- ordered Mg0.25Zn0.75Se (P-43m, No. 215), argon interstitial defect, an ordered alloy: DD-RSH-CAM (remark: the guest may have taken a host atom's site) dNN(Ar–Zn) at q = +2 2.80 angstrom